Calculated properties

We ran r2SCAN+rVV10 on SnHg4SeTe4 in Imm2 and found that its effective mass of electrons is 0.26 m₀.
We ran PBEsol on ordered Ga0.375Al0.625P0.875As0.125 in R3m (under biaxial strain of -1.5% in the (0001) plane) and found that its effective mass of electrons is 0.34 m₀.
When ordered GeSe0.5Te0.5 in Pmn2_1 (under biaxial strain of +1.2% in the (010) plane) is calculated with GLLB-SC, the effective mass of electrons is 0.33 m₀.
We ran GLLB-SC on PbCdZnSe3 in P3m1 and found that its effective mass of electrons is 0.23 m₀.
When C12H28NiP2Se4 in P2_1/c is calculated with LDA, the effective mass of electrons is 2.16 m₀.
We ran HSE06+D3 on C14H24Ge2 in C2/m (remark: doubtful: two programs disagree under rVV10) and found that its effective mass of electrons is 2.36 m₀.
We ran r2SCAN on ordered In0.5Al0.5P0.5As0.5 in P3m1 (uniaxial strain ε = -3% along [1-100]) and found that its effective mass of electrons is 0.38 m₀.
When 1T-hafnium diselenide is calculated with rev-vdW-DF2, the effective mass of electrons is 0.42 m₀.
When ordered In0.5Ga0.25Al0.25N in Imm2 (under biaxial strain of +2% in the (001) plane) is calculated with GLLB-SC, the effective mass of electrons is 0.16 m₀.
When La2YBiO4Te2 in Amm2 is calculated with r2SCAN (remark: doubtful), the effective mass of electrons is 1.21 m₀.
We ran PBEsol on MgSnPSb in I212121 and found that its effective mass of electrons is 0.07 m₀.
When Li4ZrS4 in I-42m is calculated with r2SCAN, the effective mass of electrons is 0.77 m₀.
When Si2H2Cl4 in P21/c (+1% uniaxial strain along [001]) is calculated with r2SCAN+rVV10 (remark: doubtful), the effective mass of electrons is 1.84 m₀.
We ran r2SCAN on ScAuSnS3 in Cmcm (at the lattice parameters of YAuSnS3) (remark: doubtful) and found that its effective mass of electrons is 0.53 m₀.
We ran PBEsol+D3 on K2Ge2Se5 in P21/c and found that its effective mass of electrons is 0.36 m₀.
We ran PBEsol on NaScO2 in R-3m and found that its effective mass of electrons is 0.46 m₀.
When CuZnHgBTe4 in I-4 is calculated with PBEsol, the effective mass of electrons is 0.06 m₀.
We ran r2SCAN on NaCd2InS4 in I-42m and found that its effective mass of electrons is 0.21 m₀.
When MgZn4O5 in Immm (-1% biaxial strain in the (001) plane) is calculated with PBEsol, the effective mass of electrons is 0.21 m₀.
We ran LDA on ordered MoS0.25Se0.75Te in Cm ([010]–[100] shear strain: +1.2%) and found that its effective mass of electrons is 0.56 m₀.
When ordered Na0.8Li0.2I in R-3m (under biaxial strain of +1% in the (11-20) plane) is calculated with r2SCAN, the effective mass of electrons is 0.29 m₀.
When MgPb4SSe4 in I4/m (+0.5% biaxial strain in the (001) plane) is calculated with PBEsol, the effective mass of electrons is 0.19 m₀.
We ran rev-vdW-DF2 on SeO2 in P212121 and found that its effective mass of electrons is 0.85 m₀.
When Ruddlesden-Popper Ba2ZrO4 in I4/mmm is calculated with PBEsol (remark: doubtful), the effective mass of electrons is 0.52 m₀.
When ScCa2TaO6 in Fm-3m (on the lattice of ScPb2TaO6) is calculated with TPSS, the effective mass of electrons is 0.57 m₀.
When C10H8 (naphthalene) in P2_1/c (pressure: 1 GPa) is calculated with LDA, the effective mass of electrons is 3.14 m₀.
When Cd5MgSTe5 in Pmm2 is calculated with PBEsol, the effective mass of electrons is 0.09 m₀.
We ran HSE06 on Mg2SeS in P-4m2 (-2% uniaxial strain along [100]) and found that its effective mass of electrons is 0.25 m₀.
When LuHfNO2 in Imma (pressure: 2.5 GPa) is calculated with PBEsol, the effective mass of electrons is 0.35 m₀.
When a 2D sheet of ordered In0.75Ga0.25Te (-1.5% uniaxial strain along the shortest lattice vector) is calculated with LDA (remark: doubtful), the effective mass of electrons is 0.15 m₀.
We ran r2SCAN+D3(BJ) on C2Cl4N3P in Cmcm (pressure: 0.5 GPa) (remark: doubtful) and found that its effective mass of electrons is 3.87 m₀.
When hexagonal strontium nickelate (uniaxial strain ε = +1.5% along [1-100]) is calculated with PBEsol (remark: doubtful), the effective mass of electrons is 1.26 m₀.